Simulation summary

hydroxylated α-cristobalite SiO₂(101) with 4.9 single silanols per nm², reaction Hf-O-H* + SiCl4 → Hf-O-SiCl3* + HCl (next cycle's ligand exchange; following O-H* + HfCl4 → O-HfCl3* + HCl and then O-HfCl3* + H2O → O-HfCl2(OH)* + HCl and then O-HfCl2(OH)* + H2O → O-HfCl(OH)2* + HCl and then O-HfCl(OH)2* + H2O → O-Hf(OH)3* + HCl; the grafted Hf is bonded to one O and one OH of the surface), cell cross-section 1.63 nm² parallel to the surface | RPBE//r2SCAN+rVV10 (remark: not checked against measurements) | adsorption energy of the reactant before it reacts (negative values mean binding): 0.47 eV | ΔE_rxn from the separated reactants to the separated products: -0.10 eV | E_rxn at the most stable site found (separated products vs. separated reactants): -0.16 eV | reaction energy to the adsorbed product state, referenced to the separated reactants, before desorption: -0.27 eV | product desorption energy: 0.17 eV
(111) surface of silicon with every outermost atom terminated by a single hydrogen atom, etch step (*Si)SiH(OH)2 + HF(g) → *SiH + SiHF(OH)2(g) (HF breaking the last Si-Si back bond), computational cell spanning 1.15 nm² in the surface plane | r2SCAN+rVV10 (remark: not checked against measurements) | ΔE_ads prior to reaction (< 0 when bound): -0.51 eV | ΔE (separated reactants → separated products): -1.39 eV | E(adsorbed products) − E(separated reactants): -1.62 eV | desorption energy of the gas-phase product: 0.23 eV